[r²SCAN] an extra N atom in amorphous TiN, mean over cells, at the most stable site (remark: a most stable site has a host atom moved to another place, and a lower one may have been missed; a learned potential made the glass): shortest N–host distance = 1.93 Å, nitrogen coordination number = 4.5